Calculated properties

Crystal & Case & Method & Remark & Electric quadrupole coupling constant C_Q of the O-17 nucleus [MHz] \\
\hline
melt-quenched amorphous InGaZnO4 (quench rate 270 K/ps) & O atom (bonded to 1 In, 1 Ga and 2 Zn; 2.79 Å from the defect) at interstitial H (charge +1; as a hydroxyl; nearest metals Zn at 2.3 Å, In at 2.5 Å, Zn at 2.8 Å, In at 2.9 Å and Zn at 3.1 Å) & LAK on r2SCAN geometries & such values missed their lab check; a learned potential made the glass & 2.25 \\